Computed values

Within LAK, NbSn3S5Se3 in Cm (external pressure of 1 GPa) is found to have a N(E) within ~0.4 eV of E_F of 0.303 states/eV per atom.
SiSbTe3 in Cm (Cm order with 33% unlike pairs) was studied in HSE06 hybrid DFT, where its N(E) within ~0.4 eV of E_F equals 0.358 states/eV per atom.
HfSn3S4Se2Te2 in Cm (-2.4% equibiaxial strain in (001)) was studied in EV93, where its N(E) within ~0.4 eV of E_F equals 0.202 states/eV per atom.
Mo2C in Pbcn (+0.5% biaxial strain in the (100) plane) was studied in HSE06 hybrid DFT, where its N(E) within ~0.4 eV of E_F equals 0.422 states/eV per atom, its strain energy per atom equals 0.945 meV atom⁻¹ and its mean in-plane stress σ_∥ (positive = tensile) equals 2.554 GPa.
Within DFT (PBEsol), Sm2CrMoO8 in I-4m2 (+1.5% uniaxial strain parallel to [001]) is found to have a N(E) within ~0.4 eV of E_F of 1.377 states/eV per atom, a spin polarization ratio near the Fermi energy of 97.86 %, a max. atomic spin moment m_s of 5.285 μB, a strain energy per atom of 1.799 meV atom⁻¹ and a uniaxial stress σ (positive in tension) of 2.567 GPa.
IrCr2SbO8 in Cmmm (+1.5% [001] uniaxial strain, lateral dimensions fixed) was studied in DFT (PBEsol), where its N(E) within ~0.4 eV of E_F equals 0.275 states/eV per atom, its spin polarization ratio near the Fermi energy equals 76.39 %, its max. atomic spin moment m_s equals 2.336 μB, its strain energy per atom equals 3.201 meV atom⁻¹ and its uniaxial stress σ (positive in tension) equals 7.073 GPa.
Ba6Mn2N6O in R-3 was studied in MS-PBEl, where its N(E) within ~0.4 eV of E_F equals 0.269 states/eV per atom, its spin polarization ratio near the Fermi energy equals 94.44 % and its max. atomic spin moment m_s equals 0.616 μB.
Within r2SCAN+rVV10, InNi8CuSn2 in P3m1 is found to have a N(E) within ~0.4 eV of E_F of 0.790 states/eV per atom.
Within optB86b-vdW, Cu4Ru2NiAl9 in P4mm is found to have a N(E) within ~0.4 eV of E_F of 0.285 states/eV per atom.
Pd8Sn3Pb in Pm (-3% uniaxial strain along [100], other dimensions held) was studied in r2SCAN meta-GGA, where its N(E) within ~0.4 eV of E_F equals 0.348 states/eV per atom.
Hf4ZrS8Te2 in P3m1 was studied in MVS, where its N(E) within ~0.4 eV of E_F equals 0.203 states/eV per atom.
RhSn2 in Cmce was studied in HSE06 hybrid DFT, where its N(E) within ~0.4 eV of E_F equals 0.290 states/eV per atom.
Within HSE06 hybrid DFT, USn3 in P4/mmm (+3% equibiaxial strain in (110)) is found to have a N(E) within ~0.4 eV of E_F of 0.448 states/eV per atom.
Zr4GaB in P4/mcc (at 10 GPa) was studied in r2SCAN meta-GGA, where its N(E) within ~0.4 eV of E_F equals 0.888 states/eV per atom.
Sm2YMn4Sn4 in Immm was studied in PBEsol+SOC, where its N(E) within ~0.4 eV of E_F equals 2.075 states/eV per atom, its max. atomic spin moment m_s equals 5.415 μB and its magnitude of the largest atomic orbital magnetic moment equals 2.127 μB.
WCr10 in C2/m (biaxially strained by +1% in the (010) plane, cell otherwise fixed) was studied in HSE06 hybrid DFT, where its N(E) within ~0.4 eV of E_F equals 0.441 states/eV per atom, its strain energy per atom equals 4.954 meV atom⁻¹ and its mean in-plane stress σ_∥ (positive = tensile) equals 6.701 GPa.